Computed values

PBEsol gives MoAl<sub>2</sub> (Cmcm) a Θ<sub>D</sub> (elastic) of 579.0 K.
PBEsol gives NaIrS<sub>2</sub> (P-3m1) a Θ<sub>D</sub> (elastic) of 316.1 K.
BLYP gives Ba<sub>2</sub>Ag (I4/mmm) (remark: doubtful: it relaxed to a cell whose proportions differ from the given one's by over 8%) a Θ<sub>D</sub> (elastic) of 131.9 K.
PET-OMAD-S (machine-learned potential) gives Al<sub>5</sub>PAsSb<sub>3</sub> (Imm2) a Θ<sub>D</sub> (elastic) of 314.9 K.
WC predicts that BaAgN<sub>2</sub> (P4/mmm) has a Θ<sub>D</sub> (elastic) of 262.5 K.
PBEsol predicts that BaBS<sub>3</sub> (P1) has a Θ<sub>D</sub> (elastic) of 226.8 K and a harmonic mean of the directional hole effective masses of 1.803 m0.
PET-OMat-S (machine-learned potential) predicts that Cd<sub>2</sub>InPN<sub>4</sub> (Pmn2<sub>1</sub>) has a Θ<sub>D</sub> (elastic) of 418.1 K.
HSE06 gives La<sub>2</sub>InGa (P4/mmm) a Θ<sub>D</sub> (elastic) of 222.1 K.
PBEsol predicts that Zn3S2Te (R3m) has a Θ<sub>D</sub> (elastic) of 290.2 K.
vdW-DF3-opt1 gives TiV3 (P4/mmm) a Θ<sub>D</sub> (elastic) of 294.1 K.
PBEsol gives HfPd<sub>2</sub>Cu (I4/mmm) a Θ<sub>D</sub> (elastic) of 325.4 K.
MACE-MPA-0 (machine-learned potential) gives Ba<sub>6</sub>In<sub>2</sub>ON (Fm-3m) a Θ<sub>D</sub> (elastic) of 147.5 K.
HSE06 predicts that NbMnFe (Imma) has a Θ<sub>D</sub> (elastic) of 333.4 K.
PBEsol predicts that CuIn<sub>4</sub>AlTe<sub>8</sub> (P-42m) has a Θ<sub>D</sub> (elastic) of 170.9 K.
SevenNet-0 (machine-learned potential) predicts that CuInSiGeO<sub>6</sub> (R3) has a Θ<sub>D</sub> (elastic) of 552.6 K.
PBEsol gives Ba<sub>2</sub>Sr<sub>2</sub>P<sub>2</sub>O (I4/mmm) a Θ<sub>D</sub> (elastic) of 284.1 K.